monoclinic barium bismuthate [C2/m] / r²SCAN / lowest optical phonon at the zone centre (negative if imaginary): 52.12 cm⁻¹
BaSr₂NbSn₂O₉ [P3m1] / DFT-LDA (remark: doubtful: a missing or small moment may come from starting with too little spin, or none) / density of states within about 0.4 eV of the Fermi level: 0.357 states/eV per atom
Co3InAl2 [P4/mmm] / r²SCAN (remark: without LO-TO splitting) / top optical phonon: 405 cm-1
LaSe₂Cl₂ [C2/m] / rVV10 / volume: 29.9 Å³/atom
Cd4TeS3 [P-43m] / SCAN+rVV10 / energy of mixing from CdTe and CdS in the F-43m structure: 33.37 meV/atom
InAlBAs3 [Pmn21] / PET-OMAD-S (machine-learned potential) / volume: 20.9 Å³/atom
Ti-Mn-Rh-Sn compound TiMnRhSn [F4̄3m] / r²SCAN / lattice constant a: 6.173 Å / density: 9.160 g/cm³ / mean distance to the nearest neighbour: 2.673 Å
Fe-Ga-Al compound Fe₂GaAl [I4/mmm] / GGA-PBEsol / lattice constant a: 4.028 Å / lattice constant c: 5.692 Å / density: 7.494 g/cm³ / mean distance to the nearest neighbour: 2.466 Å / mean distance from Al to its 8 nearest neighbours: 2.466 Å
Au-In compound Au₅In [P6̄2m] / PET-MAD-S 1.6 (machine-learned potential) (remark: without LO-TO splitting) / top optical phonon: 129 cm-1
YAlGa [P-6m2], on the lattice of YAlSi / GAM (remark: doubtful: it relaxed to a cell whose proportions differ from the given one's by over 8%) / theoretical band gap: 0.00 eV
KAs₄O₆I [P6/mmm] / HSE06+BSE / refractive index at 589 nm with excitons: 2.251
AuAlSe2 [I-42d], on the lattice of AgAlSe2 / evGW@r2SCAN / theoretical smallest direct gap: 1.198 eV